Calculated properties

| Compound | Symmetry | System | Method | Remark | Result |
|---|---|---|---|---|---|
| tetragonal La2BiN | P4/nmm, tetragonal | DFT-r2SCAN optimised crystal structure | r2SCAN + Boltzmann transport with a constant relaxation time | this method missed its lab check on Hall coefficients for a constant mean free path; without dispersion, so weakly bound layers or chains may lie too far apart; its Fermi surface is small, so slight doping could change this greatly; it has a gap, or nearly one, in some functional, so may be no metal | 295 K ordinary Hall coeff. (low field, B along a, − for electrons, + for holes) 132 ×10⁻¹⁰ m³/C; low-field ordinary Hall coefficient R_H at 295 K for B ∥ c -982 ×10⁻¹⁰ m³/C; orientation-averaged normal Hall coefficient at 295 K (low field, negative for n-type conduction) -239 ×10⁻¹⁰ m³/C |
| CaNi2Zn3 | P6/mmm | r2SCAN structure | LAK + Boltzmann transport with a constant relaxation time | the same calculation in r2SCAN missed its lab check on Hall coefficients for a constant mean free path; may not be converged; so anisotropic that a polycrystal's value can lie far from the mean | 295 K ordinary Hall coeff. (low field, B along a, − for electrons, + for holes) 2.10 ×10⁻¹⁰ m³/C; low-field ordinary Hall coefficient R_H at 295 K for B ∥ c 5.50 ×10⁻¹⁰ m³/C; orientation-averaged normal Hall coefficient at 295 K (low field, negative for n-type conduction) 3.24 ×10⁻¹⁰ m³/C |
| hexagonal K2Ni12As7 | P-6, hexagonal | DFT-r2SCAN optimised crystal structure | r2SCAN + Boltzmann transport with a constant mean free path | this method missed its lab check; the mean Hall coefficient's sign depends on the scattering that is assumed; the bands' parts of the mean Hall coefficient nearly cancel, so unequal scattering could change even its sign; so anisotropic that a polycrystal's value can lie far from the mean | 295 K ordinary Hall coeff. (low field, B along a, − for electrons, + for holes) -2.83 ×10⁻¹⁰ m³/C; low-field ordinary Hall coefficient R_H at 295 K for B ∥ c 2.23 ×10⁻¹⁰ m³/C; orientation-averaged normal Hall coefficient at 295 K (low field, negative for n-type conduction) -1.14 ×10⁻¹⁰ m³/C |
| tetragonal Li4RhH4 | I4/m, tetragonal | DFT-r2SCAN optimised crystal structure | r2SCAN with spin–orbit coupling + Boltzmann transport with a constant mean free path | the same calculation in r2SCAN missed its lab check; a component's sign depends on the scattering that is assumed | 295 K ordinary Hall coeff. (low field, B along a, − for electrons, + for holes) -0.470 ×10⁻¹⁰ m³/C; low-field ordinary Hall coefficient R_H at 295 K for B ∥ c -9.06 ×10⁻¹⁰ m³/C; orientation-averaged normal Hall coefficient at 295 K (low field, negative for n-type conduction) -3.33 ×10⁻¹⁰ m³/C |
| tetragonal Cu3AsSe4 | I-42m, tetragonal | DFT-r2SCAN optimised crystal structure | PBEsol + Boltzmann transport with a constant mean free path | the same calculation in r2SCAN missed its lab check; a component's sign depends on the scattering that is assumed | 295 K ordinary Hall coeff. (low field, B along a, − for electrons, + for holes) 7.94 ×10⁻¹⁰ m³/C; low-field ordinary Hall coefficient R_H at 295 K for B ∥ c 1.17 ×10⁻¹⁰ m³/C; orientation-averaged normal Hall coefficient at 295 K (low field, negative for n-type conduction) 5.68 ×10⁻¹⁰ m³/C |
| CuZr2S4 | Fd-3m | r2SCAN structure | r2SCAN with spin–orbit coupling + Boltzmann transport with a constant mean free path | the same calculation in r2SCAN missed its lab check | ordinary R_H (295 K, B → 0) -8.19 ×10⁻¹⁰ m³/C |
| rhombohedral BaNi12B6 | R-3m, rhombohedral | DFT-r2SCAN optimised crystal structure | r2SCAN with spin–orbit coupling + Boltzmann transport with a constant relaxation time | the same calculation in r2SCAN missed its lab check on Hall coefficients for a constant mean free path; a component's sign depends on the scattering that is assumed | 295 K ordinary Hall coeff. (low field, B along a, − for electrons, + for holes) -1.38 ×10⁻¹⁰ m³/C; low-field ordinary Hall coefficient R_H at 295 K for B ∥ c 0.029 ×10⁻¹⁰ m³/C; orientation-averaged normal Hall coefficient at 295 K (low field, negative for n-type conduction) -0.910 ×10⁻¹⁰ m³/C |
| tetragonal BaAlGeF | P4/nmm, tetragonal | DFT-r2SCAN optimised crystal structure | r2SCAN with spin–orbit coupling + Boltzmann transport with a constant mean free path | the same calculation in r2SCAN missed its lab check; the mean Hall coefficient's sign depends on the scattering that is assumed; may not be converged; so anisotropic that a polycrystal's value can lie far from the mean; numerically unsure, as it hardly conducts in one direction | 295 K ordinary Hall coeff. (low field, B along a, − for electrons, + for holes) 36.9 ×10⁻¹⁰ m³/C; low-field ordinary Hall coefficient R_H at 295 K for B ∥ c 3.44 ×10⁻¹⁰ m³/C; orientation-averaged normal Hall coefficient at 295 K (low field, negative for n-type conduction) 25.7 ×10⁻¹⁰ m³/C |
| monoclinic Bi9I2 | P21/m, monoclinic | r2SCAN-relaxed structure, b < a < c | PBEsol + Boltzmann transport with a constant mean free path | the same calculation in r2SCAN missed its lab check; without dispersion, so weakly bound layers or chains may lie too far apart; the mean Hall coefficient's sign depends on the scattering that is assumed; so anisotropic that a polycrystal's value can lie far from the mean | orientation-averaged normal Hall coefficient at 295 K (low field, negative for n-type conduction) 8.64 ×10⁻¹⁰ m³/C |
| orthorhombic Mo2BC (molybdenum borocarbide) | Cmcm, orthorhombic | relaxed using the r2SCAN functional, c the shortest axis and b the longest | LAK + Boltzmann transport with a constant relaxation time | the same calculation in r2SCAN missed its lab check on Hall coefficients for a constant mean free path; the lattice has imaginary phonons at 295 K in one or more functionals; so anisotropic that a polycrystal's value can lie far from the mean | 295 K ordinary Hall coeff. (low field, B along a, − for electrons, + for holes) -1.84 ×10⁻¹⁰ m³/C; ordinary Hall effect (OHE) coefficient in a weak b-axis magnetic field at 295 K (negative for electrons) -1.38 ×10⁻¹⁰ m³/C; low-field ordinary Hall coefficient R_H at 295 K for B ∥ c -2.54 ×10⁻¹⁰ m³/C; orientation-averaged normal Hall coefficient at 295 K (low field, negative for n-type conduction) -1.92 ×10⁻¹⁰ m³/C |
| L21 Ru2NbAl | - | DFT-r2SCAN optimised crystal structure | LAK + Boltzmann transport with a constant relaxation time | the same calculation in r2SCAN missed its lab check on Hall coefficients for a constant mean free path; its Fermi surface is small, so slight doping could change this greatly; it has a gap, or nearly one, in some functional, so may be no metal | ordinary R_H (295 K, B → 0) -337 ×10⁻¹⁰ m³/C |
| CuAuSn | I4/mmm | r2SCAN structure | LAK + Boltzmann transport with a constant relaxation time | the same calculation in r2SCAN missed its lab check on Hall coefficients for a constant mean free path | 295 K ordinary Hall coeff. (low field, B along a, − for electrons, + for holes) -1.09 ×10⁻¹⁰ m³/C; low-field ordinary Hall coefficient R_H at 295 K for B ∥ c -0.492 ×10⁻¹⁰ m³/C; orientation-averaged normal Hall coefficient at 295 K (low field, negative for n-type conduction) -0.890 ×10⁻¹⁰ m³/C |